Task: estimate the r2SCAN+rVV10 result for CaSnP$_{2}$ (calcium tin phosphide) (I-42d).
Answer: crystallographic density D$_{x}$ 3.49 g/cm³, decomposition energy (negative if stable) 143 meV/atom and E$_{coh}$ per atom 3.80 eV/atom

Task: estimate the DFT (r2SCAN) result for intermetallic Y$_{2}$FeNi$_{9}$ (Immm).
Answer: crystallographic density D$_{x}$ 7.85 g/cm³, decomposition energy (negative if stable) 7 meV/atom, E$_{coh}$ per atom 4.85 eV/atom and density of states at the Fermi energy 0.72 per eV per atom